Simulation summary

1. LiTlSO4 [P63]: HSE theoretical direct band gap 6.08 eV, calculated density 4.73 g cm⁻³, decomposition energy (negative if stable) -7 meV atom⁻¹
2. CdCrO4 [Cmcm]: HSE theoretical direct band gap 3.54 eV
3. cubic rubidium scandium gallium chloride Rb$_2$ScGaCl$_6$ [#225]: HSE theoretical direct band gap 3.60 eV
4. Rb2MnVCl6 [Fm-3m]: r2SCAN+U theoretical direct band gap 2.45 eV
5. Gd3ScS6 [P21/m]: GGA-PBE theoretical direct band gap 0.63 eV
6. CaVO3 [P4mm]: r2SCAN+U theoretical direct band gap 0.93 eV
7. tetragonal lithium thallium copper sulfide LiTlCu$_2$S$_2$ [#129]: HSE theoretical direct band gap 1.41 eV
8. tetragonal K$_2$CaP$_4$O$_{12}$ [#82]: r²SCAN theoretical direct band gap 6.73 eV
9. monoclinic cobalt(III) fluoride [#5]: r2SCAN+U theoretical direct band gap 2.46 eV
10. hexagonal potassium lithium sulfate: HSE theoretical direct band gap 7.36 eV
11. triclinic vanadium molybdenum oxide V$_2$MoO$_8$ [#1]: HSE theoretical direct band gap 3.65 eV
12. monoclinic yttrium magnesium sulfide Y$_4$MgS$_7$ [#8]: HSE theoretical direct band gap 2.29 eV